We ran DSH on AsB₂P (#115) (-3.6% [100] uniaxial strain) and found that its computed smallest direct gap is 1.597 eV. We ran HSE06 on Cs₂SnTe₄Zn (#121) and found that its computed smallest direct gap is 2.164 eV. When GeSnSTe (C2/m) is calculated with HISS, the computed smallest direct gap is 0.174 eV. When Cs₂Se₃Ti (#63) (+2% biaxial strain parallel to (010)) is calculated with HSE06, the computed smallest direct gap is 2.029 eV, the energy relative to the unstrained cell is 3.427 meV/atom and the mean in-plane stress, positive in tension is 0.748 GPa.